{"compound": "adsorbed CH2CHCCH on Ru(10-11)", "method": "rev-vdW-DF2", "shortest bond from adsorbate C to surface Ru [Å]": 2.05, "longest C-H bond length within the adsorbate [Å]": 1.14, "longest C-C bond length within the adsorbate [Å]": 1.46}
{"compound": "CH3C(CH2)C(CH3)CH3 adsorbed on Ru/Si-terminated CsCl-type RuSi(110)", "method": "rev-vdW-DF2", "shortest bond from adsorbate C to surface Ru [Å]": 2.22, "longest C-C bond length within the adsorbate [Å]": 1.52}
{"compound": "CO2 adsorbed at the bare (110) facet of RuAl", "system": "coverage 1.00 × 10¹⁴ cm⁻², molecular state", "method": "vdW-DF2", "shortest bond from adsorbate C to surface Ru [Å]": 2.10}